compound, symmetry, case, method, lowest zone-centre optic mode frequency (negative when imaginary) [cm⁻¹]
stannite copper zinc germanium sulfide, -, (001) plane strained biaxially by -0.5%, GGA-PBEsol, 80.26
Co2Ni4In2BC, I4/mmm, -, GGA-PBEsol, 73.47
CsWBr6 (cesium hexabromotungstate(V)), R-3m, (0001) plane strained biaxially by +3%, LDA, -31.06
ordered Zn0.5Cd0.25Hg0.25S0.75Se0.25, Amm2, (100) plane strained biaxially by +2.25%, r²SCAN, 28.81
InGa2AlSb2As2, Cm, -1% uniaxial strain along [001], GGA-PBEsol, 43.03
AuCd-type MoPt, -, -, PET-OMAD-S (machine-learned potential), 95.49
chalcopyrite ZnGeSb2, -, (001) plane strained biaxially by +1.5%, GGA-PBEsol, 48.35
chalcopyrite copper gallium telluride, -, [100] axis strained uniaxially by +3%, r²SCAN, 59.58